DFT results

Q: What does transition-state theory on rev-vdW-DF2//r²SCAN+rVV10 (no better than guessing on published processes) give for the initial uptake of isopropoxodimethylaluminium after the inhibitor aniline (100 Pa; a layer with a one-molecule gap in each cell wherever it stays) on pristine Ru(0001) compared to a-Al₂O₃ with a surface OH density of 7.2 per nm² (P_prec = 10 Pa) (remark: this method missed its lab check on sticking probabilities; first steps on ideal surfaces, not a film's selectivity; one patch of a glass that a learned potential made; the slab has a lower form; this approach missed its lab check on selectivity; uptake on Ru(0001) may be too high)?
A: The log10(R_Ru(0001)/R_Al₂O₃) for uptake at 150 °C is 0.0, the log10(R_Ru(0001)/R_Al₂O₃) for uptake at 250 °C is 0.0 and the log10(R_Ru(0001)/R_Al₂O₃) for uptake at 350 °C is -0.7.